At the r2SCAN ΔSCF on r2SCAN+rVV10 geometries level, an I atom (bonded to Hf) of intact adsorbed HfI4 on clean anatase TiO2(101) (coverage 0.86 per nm²) (remark: its lab check passed, but had no case like this) shows an EB(I 3d5/2) (adsorbate-free surface E_vac = 0, calibrated to one experimental line) of 623.68 eV.
At the r2SCAN ΔSCF on r2SCAN+rVV10 geometries level, an I atom (bonded to Si, and to Al of the surface) of intact adsorbed SiH2I2 on amorphous Al2O3 with 7.2 F atoms/nm² (coverage 0.90 per nm²) (remark: its lab check passed, but had no case like this; one small patch, and a learned potential made the glass; the surface is metastable, as it has a lower form) shows an EB(I 3d5/2) (adsorbate-free surface E_vac = 0, calibrated to one experimental line) of 627.10 eV.
At the HSE06 ΔSCF on r2SCAN+rVV10 geometries level, an I atom (bonded to Ga of the surface) of reacted SiH2I2 (split into SiH2 (on O) and 2 × I (on Ga)) on bare β-Ga2O3(010) (coverage 0.73 per nm²) (remark: its lab check passed, but had no case like this; the surface is metastable, as it has a lower form; other products may be lower) shows an EB(I 3d5/2) (adsorbate-free surface E_vac = 0, calibrated to one experimental line) of 625.09 eV.
According to HSE06 ΔSCF on r2SCAN+rVV10 geometries, an I atom (bonded to Si) of intact adsorbed SiH2I2 on hydroxylated (-111) surface of monoclinic ZrO2 with 4.5 bridging OH groups per nm² (coverage 0.75 per nm²) (remark: its lab check passed, but had no case like this; at best metastable, as a reacted form is lower; a bond of the surface opens) has an EB(I 3d5/2) (adsorbate-free surface E_vac = 0, calibrated to one experimental line) of 623.29 eV.
According to r2SCAN ΔSCF on r2SCAN+rVV10 geometries, an I atom (bonded to Al; accepting an H bond from O; one of 3 alike) of intact adsorbed AlI3 on α-cristobalite SiO2(101) with 4.9 single silanols per nm² (coverage 0.61 per nm²) (remark: its lab check passed, but had no case like this) has an EB(I 3d5/2) (adsorbate-free surface E_vac = 0, calibrated to one experimental line) of 625.63 eV.
According to PBEsol ΔSCF on r2SCAN+rVV10 geometries, an I atom (bonded to Al of the surface) of reacted SiH2I2 (split into H2ISi (on Al and N) and I (on Al)) on clean (10-10) surface of AlN (coverage 1.08 per nm²) (remark: its lab check passed, but had no case like this; other products may be lower) has an EB(I 3d5/2) (adsorbate-free surface E_vac = 0, calibrated to one experimental line) of 624.60 eV.
According to PBEsol ΔSCF on r2SCAN+rVV10 geometries, an I atom (bonded to Si and Co of the surface; one of 2 alike) of reacted SiI4 (split into I2Si (on Co and Si) and 2 × I (on Co and Si)) on adsorbate-free (111) surface of CoSi2 with Si/Co/Si as its top three atomic layers (coverage 0.91 per nm²) (remark: its lab check passed, but had no case like this; other products may be lower) has an EB(I 3d5/2) (EF = 0, calibrated to one experimental line) of 619.59 eV.
At the r2SCAN ΔSCF on r2SCAN+rVV10 geometries level, an I atom (bonded to Ga of the surface) of reacted SiH2I2 (split into H2ISi (on As) and I (on Ga)) on clean (110) surface of GaAs (coverage 0.74 per nm²) (remark: its lab check passed, but had no case like this; other products may be lower) shows an EB(I 3d5/2) (adsorbate-free surface E_vac = 0, calibrated to one experimental line) of 623.91 eV.